First-principles data

DFT (LDA) predicts that cubic Al1 Mn1 [#221] (under biaxial strain of -1% in the (111) plane) (remark: doubtful) has an energy relative to the unstrained cell of 3.008 meV/atom. GFN1-xTB (tight binding) gives trigonal Al2 As6 B1 Ga3 [#156] (under biaxial strain of -0.8% in the (0001) plane) an energy relative to the unstrained cell of 1.229 meV/atom and a mean in-plane stress, positive in tension of -1.170 GPa. PET-OMAD-S (machine-learned potential) predicts that infinite-layer CaCuO2 (under biaxial strain of +3% in the (100) plane) has an energy relative to the unstrained cell of 13.02 meV/atom and a mean in-plane stress, positive in tension of 5.747 GPa. PET-MAD-S 1.6 (machine-learned potential) predicts that orthorhombic In1 O4 W1 [#65] (under biaxial strain of +3% in the (001) plane) has an energy relative to the unstrained cell of 24.96 meV/atom and a mean in-plane stress, positive in tension of 11.00 GPa. PET-OMat-S+D3(BJ) (machine-learned potential) gives rhombohedral S2 Se4 Zr3 [#146] (under uniaxial strain of -2% in the [0001] direction) an energy relative to the unstrained cell of 1.694 meV/atom and a uniaxial stress, positive in tension of -1.134 GPa. MS1 gives alpha-SnS [Pnma] (-2.25% biaxial strain in the (001) plane, other dimensions held) (remark: doubtful: the cell may not be fully relaxed) an energy relative to the unstrained cell of 5.665 meV/atom and a mean in-plane stress, positive in tension of -1.737 GPa. r²SCAN+D4 gives matlockite-type BaFCl ([001], [110] shear strain component = +3.6%) an energy relative to the unstrained cell of 2.030 meV/atom and a shear stress of 0.780 GPa. GFN1-xTB (tight binding) gives rhombohedral graphite (C) [#166] (under biaxial strain of -3.6% in the (0001) plane) an energy relative to the unstrained cell of 115.4 meV/atom and a mean in-plane stress, positive in tension of -64.69 GPa. vdW-DF-cx gives trigonal B1 Ga1 N1 P1 [#156] (under biaxial strain of -3% in the (10-10) plane) an energy relative to the unstrained cell of 28.91 meV/atom and a mean in-plane stress, positive in tension of -13.53 GPa. GFN1-xTB (tight binding) predicts that orthorhombic ordered Sn0.25Si0.75 [#51] (under uniaxial strain of -3% in the [001] direction) has an energy relative to the unstrained cell of 4.035 meV/atom and a uniaxial stress, positive in tension of -1.810 GPa. r²SCAN+rVV10 gives monoclinic Al1 Si1 Te3 [#12] (under biaxial strain of +1% in the (001) plane) an energy relative to the unstrained cell of 2.297 meV/atom and a mean in-plane stress, positive in tension of 1.226 GPa. revTPSS gives L10 AuCu [#123] (under uniaxial strain of -0.8% in the [001] direction) (remark: doubtful: the k-mesh, or the interpolation on it, may be too coarse) an energy relative to the unstrained cell of 0.587 meV/atom and a uniaxial stress, positive in tension of -0.814 GPa. DFT-PBEsol gives rhombohedral ordered Cd0.4Zn0.6Se0.6Te0.4 [#160] (under biaxial strain of -1% in the (11-20) plane) an energy relative to the unstrained cell of 1.512 meV/atom and a mean in-plane stress, positive in tension of -0.912 GPa. DFT-PBEsol predicts that w-BN [P63mc] (+0.75% shear strain between [11-20] and [1-100]) has an energy relative to the unstrained cell of 0.417 meV/atom and a shear stress of 3.034 GPa. DFT (LDA) predicts that tetragonal Ca1 Cu2 S4 Si1 [#121] (under uniaxial strain of +0.8% in the [100] direction) has an energy relative to the unstrained cell of 0.173 meV/atom and a uniaxial stress, positive in tension of 0.365 GPa. PET-OMat-S (machine-learned potential) gives tetragonal Al2 Ga1 P2 Sb1 [#119] (+3% biaxial strain in (001), no Poisson relaxation) an energy relative to the unstrained cell of 18.44 meV/atom and a mean in-plane stress, positive in tension of 3.885 GPa. GAM predicts that Si3Ge7 [R3m] (-1% biaxial strain in the (0001) plane) has an energy relative to the unstrained cell of 2.966 meV/atom and a mean in-plane stress, positive in tension of -1.760 GPa. SevenNet-0 (machine-learned potential) predicts that rhombohedral C1 Mg1 N2 [#166] (under biaxial strain of +0.5% in the (11-20) plane) has an energy relative to the unstrained cell of 0.429 meV/atom and a mean in-plane stress, positive in tension of 1.222 GPa. DFT-r2SCAN gives trigonal ordered LiNbSe1.5S0.5 [#156] (under uniaxial strain of +3% in the [11-20] direction) an energy relative to the unstrained cell of 7.054 meV/atom and a uniaxial stress, positive in tension of 4.170 GPa. DFT-r2SCAN predicts that AgBC4N4 [P-43m] (-2% uniaxial strain along [001]) has an energy relative to the unstrained cell of 0.111 meV/atom and a uniaxial stress, positive in tension of -0.093 GPa. PET-MAD-S 1.6 (machine-learned potential) predicts that α-Ti [P63/mmc] (+2.4% biaxial strain in the (10-10) plane) has an energy relative to the unstrained cell of 10.43 meV/atom and a mean in-plane stress, positive in tension of 3.990 GPa. GFN1-xTB (tight binding) predicts that GaAl2P2As [P3m1] (+2% uniaxial strain along [11-20], other dimensions held) has an energy relative to the unstrained cell of 3.047 meV/atom and a uniaxial stress, positive in tension of 2.199 GPa. DFT-PBEsol gives trigonal Mg2 O4 Si1 [#164] (uniaxially strained by +2.4% along [1-100], zero transverse strain) an energy relative to the unstrained cell of 3.064 meV/atom and a uniaxial stress, positive in tension of 3.743 GPa. DFT-r2SCAN gives Al4N3P [Cm] (+1.5% shear strain between [010] and [100]) an energy relative to the unstrained cell of 0.810 meV/atom and a shear stress of 1.374 GPa.